First-principles data

Task: estimate the Boltzmann equation in PET-MAD, on a structure that the potential relaxed and DFT didn't result for AlN (F-43m) (temperature: 300).
Answer: relative coherence contribution to the lattice thermal conductivity at room temperature (BTE, machine-learned potential) 0.64 %, four-phonon scattering fraction for heat-carrying phonons at room temperature (BTE, MLIP) 2.4 %, κ-weighted median phonon MFP (MLIP, BTE, 300 K) 151.3 nm, κ_L along a at room temperature (MLIP, BTE) 289.65 W/(m·K), b-axis lattice thermal conductivity at room temperature (machine-learned interatomic potential, phonon BTE) 289.65 W/(m·K) and κ_ph ∥ c (300 K, BTE, ML potential) 289.65 W/(m·K)
As measured, AlN (P63mc) has a thermal conductivity of 250 W/(m K) (ceramic). As measured, AlN (wurtzite, P63mc) has a thermal conductivity of 180 W/(m K) (ceramic).

Task: estimate the Boltzmann equation in PET-MAD, on a structure that the potential relaxed and DFT didn't result for La2CuO4 (I4/mmm) (temperature: 300).
Answer: relative coherence contribution to the lattice thermal conductivity at room temperature (BTE, machine-learned potential) 7.74 %, four-phonon scattering fraction for heat-carrying phonons at room temperature (BTE, MLIP) 8.1 %, κ-weighted median phonon MFP (MLIP, BTE, 300 K) 6.4 nm, κ_L along a at room temperature (MLIP, BTE) 5.61 W/(m·K), b-axis lattice thermal conductivity at room temperature (machine-learned interatomic potential, phonon BTE) 5.61 W/(m·K) and κ_ph ∥ c (300 K, BTE, ML potential) 2.53 W/(m·K)

Task: estimate the Boltzmann equation in PET-MAD, on a structure that the potential relaxed and DFT didn't result for InAs (No. 61) (temperature: 300, grain: 50).
Answer: relative coherence contribution to the lattice thermal conductivity at room temperature (BTE, machine-learned potential) 1.57 %, four-phonon scattering fraction for heat-carrying phonons at room temperature (BTE, MLIP) 12.8 %, κ-weighted median phonon MFP (MLIP, BTE, 300 K) 121.0 nm, κ_L along a at room temperature (MLIP, BTE) 6.65 W/(m·K), b-axis lattice thermal conductivity at room temperature (machine-learned interatomic potential, phonon BTE) 8.30 W/(m·K) and κ_ph ∥ c (300 K, BTE, ML potential) 6.55 W/(m·K)
Measurements on InAs (zincblende, F-43m) find a thermal conductivity of 0.27 W/(cm K) and a thermal conductivity of 27 W/(m K) (298 K).

Q: What does Boltzmann equation in PET-MAD, on a structure that the potential relaxed and DFT didn't give for CaCu3O4 (No. 223) (temperature: 300)?
A: The relative coherence contribution to the lattice thermal conductivity at room temperature (BTE, machine-learned potential) is 5.46 %, the four-phonon scattering fraction for heat-carrying phonons at room temperature (BTE, MLIP) is 4.5 %, the κ-weighted median phonon MFP (MLIP, BTE, 300 K) is 30.6 nm, the κ_L along a at room temperature (MLIP, BTE) is 11.55 W/(m·K), the b-axis lattice thermal conductivity at room temperature (machine-learned interatomic potential, phonon BTE) is 11.55 W/(m·K) and the κ_ph ∥ c (300 K, BTE, ML potential) is 11.55 W/(m·K).

Task: estimate the Boltzmann equation in PET-MAD, on a structure that the potential relaxed and DFT didn't result for LaThAsO2 (P3m1) (temperature: 300).
Answer: relative coherence contribution to the lattice thermal conductivity at room temperature (BTE, machine-learned potential) 1.26 %, four-phonon scattering fraction for heat-carrying phonons at room temperature (BTE, MLIP) 4.7 %, κ-weighted median phonon MFP (MLIP, BTE, 300 K) 41.5 nm, κ_L along a at room temperature (MLIP, BTE) 6.52 W/(m·K), b-axis lattice thermal conductivity at room temperature (machine-learned interatomic potential, phonon BTE) 6.52 W/(m·K) and κ_ph ∥ c (300 K, BTE, ML potential) 6.32 W/(m·K)

Q: What does Boltzmann equation in PET-OMat, on a structure that the potential relaxed and DFT didn't give for SrFe2O4 (Cmc21) (temperature: 300)?
A: The relative coherence contribution to the lattice thermal conductivity at room temperature (BTE, machine-learned potential) is 53.81 %, the four-phonon scattering fraction for heat-carrying phonons at room temperature (BTE, MLIP) is 16.9 %, the κ-weighted median phonon MFP (MLIP, BTE, 300 K) is 2.1 nm, the κ_L along a at room temperature (MLIP, BTE) is 0.97 W/(m·K), the b-axis lattice thermal conductivity at room temperature (machine-learned interatomic potential, phonon BTE) is 1.00 W/(m·K) and the κ_ph ∥ c (300 K, BTE, ML potential) is 1.11 W/(m·K).

Task: estimate the Boltzmann equation in PET-MAD, on a structure that the potential relaxed and DFT didn't result for AgCuCdO4 (C2/c) (temperature: 300).
Answer: relative coherence contribution to the lattice thermal conductivity at room temperature (BTE, machine-learned potential) 5.09 %, four-phonon scattering fraction for heat-carrying phonons at room temperature (BTE, MLIP) 6.9 %, κ-weighted median phonon MFP (MLIP, BTE, 300 K) 39.3 nm, κ_L along a at room temperature (MLIP, BTE) 5.92 W/(m·K), b-axis lattice thermal conductivity at room temperature (machine-learned interatomic potential, phonon BTE) 6.38 W/(m·K) and κ_ph ∥ c (300 K, BTE, ML potential) 6.05 W/(m·K)

Q: What does Boltzmann equation in PET-MAD, on a structure that the potential relaxed and DFT didn't give for CdSiAs2 (No. 122) (temperature: 300, grain: 50)?
A: The relative coherence contribution to the lattice thermal conductivity at room temperature (BTE, machine-learned potential) is 1.40 %, the four-phonon scattering fraction for heat-carrying phonons at room temperature (BTE, MLIP) is 13.2 %, the κ-weighted median phonon MFP (MLIP, BTE, 300 K) is 234.5 nm, the κ_L along a at room temperature (MLIP, BTE) is 8.72 W/(m·K), the b-axis lattice thermal conductivity at room temperature (machine-learned interatomic potential, phonon BTE) is 8.72 W/(m·K) and the κ_ph ∥ c (300 K, BTE, ML potential) is 8.17 W/(m·K).

Task: estimate the Boltzmann equation in PET-MAD, on a structure that the potential relaxed and DFT didn't result for Lu2HfGe2B2O12 (No. 148) (temperature: 300).
Answer: relative coherence contribution to the lattice thermal conductivity at room temperature (BTE, machine-learned potential) 5.12 %, four-phonon scattering fraction for heat-carrying phonons at room temperature (BTE, MLIP) 4.9 %, κ-weighted median phonon MFP (MLIP, BTE, 300 K) 38.2 nm, κ_L along a at room temperature (MLIP, BTE) 8.38 W/(m·K), b-axis lattice thermal conductivity at room temperature (machine-learned interatomic potential, phonon BTE) 8.38 W/(m·K) and κ_ph ∥ c (300 K, BTE, ML potential) 4.67 W/(m·K)

Task: estimate the Boltzmann equation in PET-OMat, on a structure that the potential relaxed and DFT didn't result for Rb2Ni2S3O12 (No. 198) (temperature: 300).
Answer: relative coherence contribution to the lattice thermal conductivity at room temperature (BTE, machine-learned potential) 49.00 %, four-phonon scattering fraction for heat-carrying phonons at room temperature (BTE, MLIP) 14.0 %, κ-weighted median phonon MFP (MLIP, BTE, 300 K) 15.6 nm, κ_L along a at room temperature (MLIP, BTE) 0.94 W/(m·K), b-axis lattice thermal conductivity at room temperature (machine-learned interatomic potential, phonon BTE) 0.94 W/(m·K) and κ_ph ∥ c (300 K, BTE, ML potential) 0.94 W/(m·K)

Task: estimate the Boltzmann equation in PET-MAD, on a structure that the potential relaxed and DFT didn't result for Mg2NbO2F3 (No. 6) (temperature: 300).
Answer: relative coherence contribution to the lattice thermal conductivity at room temperature (BTE, machine-learned potential) 3.44 %, four-phonon scattering fraction for heat-carrying phonons at room temperature (BTE, MLIP) 5.5 %, κ-weighted median phonon MFP (MLIP, BTE, 300 K) 22.4 nm, κ_L along a at room temperature (MLIP, BTE) 7.32 W/(m·K), b-axis lattice thermal conductivity at room temperature (machine-learned interatomic potential, phonon BTE) 19.50 W/(m·K) and κ_ph ∥ c (300 K, BTE, ML potential) 3.80 W/(m·K)

Task: estimate the Boltzmann equation in PET-MAD, on a structure that the potential relaxed and DFT didn't result for GaAl2As3 (No. 44) (temperature: 300).
Answer: relative coherence contribution to the lattice thermal conductivity at room temperature (BTE, machine-learned potential) 0.24 %, four-phonon scattering fraction for heat-carrying phonons at room temperature (BTE, MLIP) 10.7 %, κ-weighted median phonon MFP (MLIP, BTE, 300 K) 289.7 nm, κ_L along a at room temperature (MLIP, BTE) 44.41 W/(m·K), b-axis lattice thermal conductivity at room temperature (machine-learned interatomic potential, phonon BTE) 39.39 W/(m·K) and κ_ph ∥ c (300 K, BTE, ML potential) 40.59 W/(m·K)

Q: What does Boltzmann equation in PET-MAD, on a structure that the potential relaxed and DFT didn't give for CaHfW2N6 (No. 15) (temperature: 300)?
A: The relative coherence contribution to the lattice thermal conductivity at room temperature (BTE, machine-learned potential) is 7.80 %, the four-phonon scattering fraction for heat-carrying phonons at room temperature (BTE, MLIP) is 7.1 %, the κ-weighted median phonon MFP (MLIP, BTE, 300 K) is 21.7 nm, the κ_L along a at room temperature (MLIP, BTE) is 3.57 W/(m·K), the b-axis lattice thermal conductivity at room temperature (machine-learned interatomic potential, phonon BTE) is 3.58 W/(m·K) and the κ_ph ∥ c (300 K, BTE, ML potential) is 5.78 W/(m·K).

Task: estimate the Boltzmann equation in PET-MAD, on a structure that the potential relaxed and DFT didn't result for ZnGa2O4 (Fd-3m) (temperature: 300).
Answer: relative coherence contribution to the lattice thermal conductivity at room temperature (BTE, machine-learned potential) 3.50 %, four-phonon scattering fraction for heat-carrying phonons at room temperature (BTE, MLIP) 3.3 %, κ-weighted median phonon MFP (MLIP, BTE, 300 K) 117.7 nm, κ_L along a at room temperature (MLIP, BTE) 21.06 W/(m·K), b-axis lattice thermal conductivity at room temperature (machine-learned interatomic potential, phonon BTE) 21.06 W/(m·K) and κ_ph ∥ c (300 K, BTE, ML potential) 21.06 W/(m·K)
In the lab, it shows a thermal conductivity of 22.1 W/(m K) (spinel, single crystal, 298 K).

Task: estimate the Boltzmann equation in PET-MAD, on a structure that the potential relaxed and DFT didn't result for CaTiNiPtBi2 (No. 24) (temperature: 300).
Answer: relative coherence contribution to the lattice thermal conductivity at room temperature (BTE, machine-learned potential) 3.00 %, four-phonon scattering fraction for heat-carrying phonons at room temperature (BTE, MLIP) 7.0 %, κ-weighted median phonon MFP (MLIP, BTE, 300 K) 40.5 nm, κ_L along a at room temperature (MLIP, BTE) 2.35 W/(m·K), b-axis lattice thermal conductivity at room temperature (machine-learned interatomic potential, phonon BTE) 2.30 W/(m·K) and κ_ph ∥ c (300 K, BTE, ML potential) 2.06 W/(m·K)

Task: estimate the Boltzmann equation in PET-MAD, on a structure that the potential relaxed and DFT didn't result for RbGaGe10Si6 (No. 216) (temperature: 300).
Answer: relative coherence contribution to the lattice thermal conductivity at room temperature (BTE, machine-learned potential) 2.75 %, four-phonon scattering fraction for heat-carrying phonons at room temperature (BTE, MLIP) 10.7 %, κ-weighted median phonon MFP (MLIP, BTE, 300 K) 174.9 nm, κ_L along a at room temperature (MLIP, BTE) 5.14 W/(m·K), b-axis lattice thermal conductivity at room temperature (machine-learned interatomic potential, phonon BTE) 5.14 W/(m·K) and κ_ph ∥ c (300 K, BTE, ML potential) 5.14 W/(m·K)